r2SCAN run on ZrSi2 (Cmcm, no. 63), interstitial S diffusion, at rest S takes a site of Si and pushes that atom out, at the highest saddle for diffusion in three dimensions, S next to 2 Si and 4 Zr, host Si displaced off the lattice sites finished: ħω_min of the three S normal modes (frozen host) = 32 meV, intermediate ħω of the three localized S modes in a rigid host lattice = 35 meV, highest S vibrational frequency ħω in the rigid-lattice approximation = 49 meV